orthorhombic V3P2 [Pnma]; DFT-r2SCAN; enthalpy of formation -0.89 eV/atom
orthorhombic Sc2GaSb [Cmcm]; DFT-r2SCAN; enthalpy of formation -0.87 eV/atom
rhombohedral BaMg2Zn2Ge2 [R-3m]; DFT-r2SCAN; enthalpy of formation -0.33 eV/atom
cubic Cu6TiGeS8 [F-43m]; DFT-r2SCAN; enthalpy of formation -0.58 eV/atom
tetragonal VNi4Pt3 [I4/mmm]; DFT-r2SCAN; enthalpy of formation -0.22 eV/atom
hexagonal Cs4RbKAs2 [P-6m2]; r²SCAN+rVV10; enthalpy of formation -0.47 eV/atom
monoclinic Y2I3 [C2/m]; r²SCAN+rVV10; enthalpy of formation -1.32 eV/atom
monoclinic Nb2VS4 [C2/m]; DFT-r2SCAN; enthalpy of formation -1.33 eV/atom
monoclinic C16H14CaN2O4 [C2/c]; r²SCAN+rVV10; enthalpy of formation -0.41 eV/atom
monoclinic CmSb3S6 [P21/m]; r²SCAN+rVV10; enthalpy of formation -0.81 eV/atom
tetragonal AgIn4Sn4 [I-42m]; DFT-r2SCAN; enthalpy of formation 0.08 eV/atom
monoclinic RbKSiTe2Se [C2/m]; r²SCAN+rVV10; enthalpy of formation -0.89 eV/atom
monoclinic Ag2PbCl4 [C2/m]; r²SCAN+rVV10; enthalpy of formation -0.95 eV/atom
tetragonal Zr4MnPd3 [P4/mmm]; DFT-r2SCAN; enthalpy of formation -0.46 eV/atom
orthorhombic Ca3Pd2In2 [Pbcm]; DFT-r2SCAN; enthalpy of formation -0.72 eV/atom
triclinic FrHS2O7 [P-1]; DFT-r2SCAN; enthalpy of formation -1.51 eV/atom
hexagonal CaAu4Zn6 [P-6m2]; DFT-r2SCAN; enthalpy of formation -0.36 eV/atom
orthorhombic FrLiSO4 [Pnma]; DFT-r2SCAN; enthalpy of formation -2.04 eV/atom
CaAu4Al2 [I4/mmm]; DFT-r2SCAN; enthalpy of formation -0.59 eV/atom
monoclinic Na2MnTiSe4 [P2/m]; DFT-r2SCAN; enthalpy of formation -1.24 eV/atom
hexagonal In2Ta3Se6 [P-6m2]; r²SCAN+rVV10; enthalpy of formation -0.78 eV/atom
monoclinic La2RhZn2 [C2/m]; DFT-r2SCAN; enthalpy of formation -0.55 eV/atom
monoclinic MgAg6Zn2 [C2/c]; DFT-r2SCAN; enthalpy of formation -0.04 eV/atom
orthorhombic TiVB4 [Immm]; DFT-r2SCAN; enthalpy of formation -0.94 eV/atom